Compound; Case; Method; Remark; Result
amorphous Ga-Zn oxide (Ga:Zn = 5:1); "Ga atom (bonded to 4 O; to 5 O without the defect; 3.74 Å from the defect) at an O vacancy holding two H (charge +2; as one H on metal and a hydroxyl; the missing O was bonded to 3 Ga; nearest metals Ga at 1.6 Å, Ga at 2.6 Å, Ga at 3.0 Å, Ga at 3.3 Å and Ga at 3.3 Å)"; r2SCAN meta-GGA; "such values missed their lab check; a learned potential made the glass; the sign means little, as η is near 1"; "⁷¹Ga NMR quadrupolar coupling parameter C_Q -12.9 MHz; quadrupolar asymmetry parameter ηQ 0.92"
amorphous multicomponent oxide with In, Ga and Zn cations in a mole ratio of 1:4:1; Ga atom (bonded to 4 O at 1.81 to 1.90 Å) (the highest in coupling of 3 such), quenched structure 6, no defects; r2SCAN meta-GGA; "such values missed their lab check; a learned potential made the glass"; "⁷¹Ga NMR quadrupolar coupling parameter C_Q 15.2 MHz; quadrupolar asymmetry parameter ηQ 0.07"
a-Ga2O3; "Ga atom (neighbours O at 1.81, 1.84 and 1.87 Å; H at 1.60 Å; nearest metal Ga at 3.04 Å; 1.6 Å from the defect) at an O vacancy holding two H (charge +2; as one H on metal and a hydroxyl; the missing O was bonded to 3 Ga; nearest metals Ga at 1.8 Å, Ga at 1.9 Å, Ga at 2.3 Å, Ga at 3.0 Å and Ga at 3.7 Å)"; LAK on r²SCAN geometries; "such values missed their lab check; a learned potential made the glass"; "⁷¹Ga NMR quadrupolar coupling parameter C_Q -14.4 MHz; quadrupolar asymmetry parameter ηQ 0.35"
amorphous InGaO_x (In/Ga = 1/5); Ga atom (bonded to 4 O at 1.81 to 1.89 Å), quenched structure 8, no defects; r2SCAN meta-GGA; "such values missed their lab check; a learned potential made the glass"; "⁷¹Ga NMR quadrupolar coupling parameter C_Q 13.6 MHz; quadrupolar asymmetry parameter ηQ 0.40"
amorphous multicomponent oxide with In, Ga and Zn cations in a mole ratio of 2:3:1; "Ga atom (bonded to 4 O; to 5 O without the defect; 2.84 Å from the defect) at an O vacancy holding one H (charge +1; as H on metal; the missing O was bonded to 1 In and 2 Ga; nearest metals Ga at 1.8 Å, In at 1.9 Å, Ga at 2.8 Å, Ga at 3.3 Å and Ga at 3.4 Å)"; LAK on r²SCAN geometries; "such values missed their lab check; a learned potential made the glass"; ⁷¹Ga NMR quadrupolar coupling parameter C_Q -26.9 MHz